When HfGeTe (P4/nmm) is measured, the density is 9.88 g/cm³ (tetragonal, X-ray density). Calculations on HfGeTe (P4/nmm) with r²SCAN yield a D_calc of 9.79 g/cm³, an energy above the convex hull of competing phases of 32 meV/atom, a cohesive energy of the solid of 4.90 eV/atom and a density of states at the Fermi level of 0.12 per eV per atom.